Simulation summary

## Ta4NbV2 in Cmmm, no. 65
TPSS results
remark: doubtful: it includes the strain energy of another functional's geometry
energy of mixing from Ta4V3 and Ta4Nb3 in the P6/mmm structure: -0.590 meV/atom